First-principles data

Crystal; Symmetry; Method; Result
ordered La2Al2Se0.5S0.5; C2/m; r²SCAN+rVV10; DOS near E_F (about ±0.2 eV) 0.384 states/eV per atom
LaLuCu2O2S2; P4mm; r2SCAN; "mass density 7.091 g/cc; mean NN distance 2.304 Å; unit-cell parameter a 3.868 Å; cell parameter along the c axis 8.405 Å; avg. NN distance at the S site (4 neighbors) 2.395 Å"